Computed values

compound, space group, system, functional, specific surface energy [J m⁻²]
SnGe₆, R3̄, (246̄1) face, r²SCAN+rVV10, 1.20